r²SCAN+rVV10 predicts that Si_ad on free-standing ML WSi2N4 has a stable charge state at midgap Fermi level of 0.00 e.
B3LYP-D4/C-PCM predicts that the first intermediate in the aqueous cleavage of the Si-As bond of SiH2(OH)-AsH2 (a cluster model of arsenic-doped silicon) by water (helped by NH3) (3 further explicit waters, etchant at 1 mol/L, associative path; at this point: adduct) has a Si–As_LG distance (LG: leaving group) of 2.714 angstrom.
LAK with a full core hole on r²SCAN geometries gives an O atom (neighbours Zn at 1.89 Å (which has 2 O), Zn at 1.92 Å (4 O), Zn at 1.95 Å (4 O); 2.8 Å from the defect) at an O vacancy (charge 0; the missing O was bonded to 4 Zn; nearest metals Zn at 1.4 Å, Zn at 1.4 Å, Zn at 1.7 Å, Zn at 3.1 Å and Zn at 3.4 Å) in amorphous Ga-Zn oxide (Ga:Zn = 1:2) (1 eV broadening, energy scale calibrated to ZnO's measured peak) (remark: such values missed their lab check; a learned potential made the glass) a photon energy at which the O K-edge absorption cross section first reaches 0.25 Mb of 531.07 eV, a spectral centroid E_c of the oxygen K-edge absorption in the range 528 to 548 eV of 538.41 eV, a photon energy of the 1st of 3 absorption maxima at the oxygen K edge of 533.6 eV, an energy of the 2nd of 3 peaks in the O K-edge XANES of 536.1 eV and an E_peak (O K-edge absorption, peak 3 of 3) of 539.9 eV.
r2SCAN predicts that an O atom (neighbours Zn at 1.99 Å (which has 4 O), Zn at 2.02 Å (3 O), In at 2.08 Å (4 O), Zn at 2.20 Å (4 O); 2.52 Å from the defect) at an O vacancy holding one H (charge +1; as H on metal; the missing O was bonded to 1 In and 3 Zn; nearest metals Zn at 1.7 Å, In at 1.9 Å, Zn at 2.2 Å, Zn at 2.7 Å and In at 3.3 Å) in amorphous In-Zn-O with In:Zn = 1:2 (remark: such values missed their lab check; a learned potential made the glass) has a ¹⁷O quadrupolar coupling constant C_Q of -2.09 MHz and an electric field gradient asymmetry parameter of 0.68.
transition-state theory on r²SCAN+rVV10 gives the etch step (*Si)2(*SiBr)SiBr + Cl2(g) → (*Si)2SiBrCl + *SiBrCl (Cl2 breaking the Si-Si dimer bond) on (2×1)-reconstructed Si(100) surface with each dimer atom capped by a single Br (1.18 nm² cell) (remark: this method missed its lab check on barriers; a lower path may exist) a log10 of the reaction rate per free site in s⁻¹ from the gas phase at 1 Torr and 25 °C of -10.9, a log10 of the reaction rate per free site in s⁻¹ from the gas phase at 1 Torr and 250 °C of -5.1, a log10 of the reaction rate per free site in s⁻¹ from the gas phase at 1 Torr and 600 °C of -1.9, a log10 of the rate constant in s⁻¹ for reaction from the adsorbed state at 25 °C of -4.3 and a log10 of the rate constant in s⁻¹ for reaction from the adsorbed state at 250 °C of 2.6.
DD-r²SCAN gives an interstitial N atom (N_i) in ordered Hf0.5Zr0.5O2 [Pc] (net spin 0 μB at charge +1 and 1 μB at charge 0) (remark: a lower electronic state was found; one vibration describes it poorly; from an extrapolated curve; such values missed their lab check) a Huang–Rhys factor in charge state 0, starting from the geometry of charge state +1 of 120.
LAK on r²SCAN geometries gives an O atom (bonded to 4 Zn; 3.07 Å from the defect) at an O vacancy holding one H (charge -1; as H on metal; the missing O was bonded to 2 Ga and 1 Zn; nearest metals Ga at 1.9 Å, Zn at 2.1 Å, Ga at 2.6 Å, Zn at 3.0 Å and Zn at 3.1 Å) in amorphous Ga-Zn-O with Ga:Zn = 1:1 (remark: such values missed their lab check; a learned potential made the glass; metals trap two of the electrons) a ¹⁷O quadrupolar coupling constant C_Q of -2.38 MHz.
r²SCAN+rVV10 gives a surface Ti atom (bonded to H and 5 N; 0.1 Å below the adsorbate-free surface's top heavy atom; one of 3 alike) beside the adsorbed product of the step SiH3* → SiH2* + H* (earlier: SiH3(NiPr2) dissociates at its bond to NiPr2) on TiN(100) (clean surface) (coverage 0.86 per nm²) (remark: the product may have lower forms) a length of the Ti–H bond of 2.03 angstrom, a shortest Ti–N bond of 2.04 angstrom and a d_max(Ti–N) of 2.19 angstrom.